Calculated properties

According to r²SCAN-D4//ωB97X-D3(BJ), the gas-phase dissociative ionization e⁻ + SiMe2(OSiMe3) → SiMe(OSiMe3)⁺ + CH3 + 2 e⁻ (remark: not checked against measurements) has a 0 K thermochemical threshold energy of 9.68 eV. At the transition-state theory with Eckart tunneling on ωB97M-V//ωB97X-D3(BJ) level, the protonolysis reaction WCl5 + HN(CH3)2 → W(N(CH3)2)Cl4 + HCl in the gas phase (remark: this method missed its lab check on rates; strong spin-orbit coupling is left out) shows a log₁₀ reaction probability per collision (100 °C, high-pressure limit) of -7.6, a log₁₀ reaction probability per collision (200 °C, high-pressure limit) of -7.1, a log₁₀ reaction probability per collision (300 °C, high-pressure limit) of -6.7 and a log₁₀ reaction probability per collision (400 °C, high-pressure limit) of -6.4. According to DLPNO-CCSD(T)/CBS//B3LYP-D4 plus ωB97M-V/SMD solvation, the aqueous reaction CH3C(O)OOH + H16Si10 (SMILES [SiH2]1[SiH]2[SiH2][SiH]3[SiH2][SiH]1[SiH2][SiH]([SiH2]2)[SiH2]3) → CH3COOH + H16OSi10 (SMILES O[Si]12[SiH2][SiH]3[SiH2][SiH]([SiH2][SiH]([SiH2]3)[SiH2]1)[SiH2]2) (undissociated molecules at 1 mol/L in pure water, no explicit solvent) (remark: checked against only a few measurements) has a ΔrG(25 °C) of -405.0 kJ/mol. According to r²SCAN + T-matrix and Boltzmann transport, Ba on Al's site in wurtzite AlN (P63mc) (charge -1, no free-carrier scattering, 1e20 defects/cm³) (remark: this method missed its lab check on dopants that give free carriers; the defect's scattering is probably a little low) has a mean phonon-defect scattering rate τ⁻¹ at 2 THz from the force-constant perturbation VK alone of 1.7 ns⁻¹, a mean phonon-defect scattering rate τ⁻¹ at 3 THz from the force-constant perturbation VK alone of 15 ns⁻¹, a mean phonon-defect scattering rate τ⁻¹ at 4 THz from the force-constant perturbation VK alone of 150 ns⁻¹, a mean phonon-defect scattering rate τ⁻¹ at 6 THz from the force-constant perturbation VK alone of 190 ns⁻¹, a mean phonon-defect scattering rate τ⁻¹ at 8 THz from the force-constant perturbation VK alone of 130 ns⁻¹ and a mean phonon-defect scattering rate τ⁻¹ at 12 THz from the force-constant perturbation VK alone of 77 ns⁻¹. At the r²SCAN+rVV10 level, NF3 adsorbed on α-cristobalite SiO2(101) with 2.4 –OSi(CH3)3 and 2.4 –OH per nm² (molecular adsorbate, areal density 0.61 nm⁻²) (remark: one of several forms of this termination; at best metastable, as a reacted form is lower in r2SCAN+rVV10) shows a q_ads (Bader, net) of -0.03 e and a vacuum level shift upon adsorption of 0.04 eV. According to harmonic transition-state theory on r²SCAN+rVV10//rev-vdW-DF2, the reaction Mo((CH3)3CN)2Cl2* + Zn(C2H5)2* → Mo((CH3)3CN)2Cl* + Zn(C2H5)2Cl* on Mo(110) (remark: the same calculation in rev-vdW-DF2 missed its lab check on barriers; close to its periodic image, so may depend on the cell's size; the barrier may be far too high, as the path may not begin at the reactant's lowest pose; only an estimate, as no saddle converged; a reactant or product has no intact minimum) has a log10 of the site-normalized forward rate constant in s⁻¹ at unit coverages, 200 °C of -0.2, a log10 of the site-normalized forward rate constant in s⁻¹ at unit coverages, 300 °C of 1.7 and a log10 of the site-normalized forward rate constant in s⁻¹ at unit coverages, 400 °C of 3.1. According to B2GP-PLYP-D3(BJ)//ωB97X-D3(BJ), the gas-phase ion-pair formation e⁻ + Ta(NtBu)(NEt2) → Ta(NtBu)⁻ + NEt2⁺ (rearranged) + e⁻ (remark: not checked against measurements; spin-contaminated) has a 0 K thermochemical threshold energy of 8.73 eV. At the r²SCAN+rVV10 level, SiCl4 on hydroxylated β-phase Ga2O3(010), 5.8 terminal and 5.8 bridging OH per nm² (molecular adsorbate, areal density 0.73 nm⁻²) (remark: at best metastable, as a reacted form is lower in r2SCAN+rVV10; a bond of the surface opens) shows a q_ads (Bader, net) of 0.18 e and a vacuum level shift upon adsorption of 0.50 eV.